Simulation summary

crystal, space group, system, theory, remark, highest Γ-point phonon frequency [cm⁻¹]
CdSe6Zn5, P3m1, -, r2SCAN, without LO-TO splitting, 242
CuHf2Ru, Fm-3m, +1.6% axial strain in the [110] direction, HSE06, without LO-TO splitting, 164
L12 TiPt3, Pm-3m, at 12 GPa, r2SCAN, without LO-TO splitting, 197
ordered PdGe0.5Si0.5, P4mm, -, PBEsol, without LO-TO splitting, 310